Simulation summary

Crystal & Symmetry & Case & Method & Remark & Result \\
\hline
Ti4SeTe7 & Pm & on the lattice of Mo4SeTe7 & r2SCAN+rVV10 & - & mean nearest-neighbour distance 2.677 Å; average Ti-site bond length (6 nearest neighbors) 2.719 Å \\
ZrFe2Ge & Fm-3m & - & SevenNet-0 (machine-learned potential) & - & softest optical mode frequency at q = 0 (negative if unstable) 142.5 cm-1 \\
ZnCdO2 & P3m1, no. 156 & uniaxial [1-100] strain of +0.5% & MACE-MPA-0 (machine-learned potential) & - & volume per atom 15 A^3/atom \\
AlSn5Co6 & Cmmm, no. 65 & +3.6% equibiaxial strain in (010), other strain components zero & HSE06 & - & magnetic moment per atom 0.5 Bohr magnetons per atom \\
Ca2LaInS4 & P2/m & -2.4% biaxial strain in the (001) plane & r²SCAN & - & distance from indium to the furthest atom in its first coordination sphere 3.062 Å; out-of-plane strain ε⊥ for the (001) orientation 2.244 % \\
SnCd2Se3S & Cm, no. 8 & uniaxial [001] strain of +1.2% & GGA-PBEsol & - & effective mass of electrons 0.14 m0 \\
Pd5SrGe2 & Immm, no. 71 & (001)-plane biaxial strain: +3.6% & r²SCAN & - & distance from strontium to the furthest atom in its first coordination sphere 4.124 Å; out-of-plane strain ε⊥ for the (001) orientation -3.567 % \\
AlTa5 & Cmmm, no. 65 & +2.25% uniaxial deformation along [010], cell otherwise fixed & r²SCAN & - & mean nearest-neighbour distance 2.835 Å; d_min(Ta–first shell) 2.826 Å; distance from tantalum to the furthest atom in its first coordination sphere 3.443 Å \\
LuPO4 & I41/amd, no. 141 & same cell size and shape as LuSbO4 & N12 & - & calculated band gap Eg 4.5 eV \\
InGaSTe & Ima2 & at 6 GPa & r²SCAN & - & volumetric change -16.60 % \\
Bi2AuPd & P-3m1, no. 164 & 2 GPa & GGA-PBEsol & - & C13 78.75 GPa; C33 172.9 GPa; C44 32.88 GPa; VRH Poisson's ratio 0.390; speed of sound (longitudinal, polycrystalline) 3.279 km/s; polycrystalline transverse sound velocity 1.392 km/s \\
AlMo4W2Ti & R3m, no. 160 & R3m ordering, 75% unlike pairs & GGA-PBEsol & - & calculated band gap Eg 0.0 eV \\
InB3N2P2 & Pmm2 & -3% biaxial strain in the (010) plane & rev-vdW-DF2 & - & R(589 nm) 35.22 %; 589 nm refractive index 3.291; optical constant k at λ = 589 nm 1.381; 193 nm refractive index 2.405; optical constant k at λ = 193 nm 0.737 \\
Al3GaInSb5 & R3m, no. 160 & R3m ordering, 29% unlike pairs & HSE06 & - & calculated band gap Eg 0.9 eV \\
CdPbSn4Se6 & C2/m, no. 12 & - & MACE-MPA-0 (machine-learned potential) & - & formation energy per atom -0.5 eV per atom \\
Fe5Ge2Si & Fmmm, no. 69 & - & r²SCAN & not the ground state; doubtful: it includes the strain energy of another functional's geometry & formation energy per atom 0.1 eV per atom \\